DFT results

AlBN₂ [P6̄m2], pressure: 4 GPa
functional: LDA
electron effective mass: 0.50 m0

Sn₂BiNaO₆ [R3], pressure: 4 GPa
functional: PBE
electron effective mass: 0.90 m0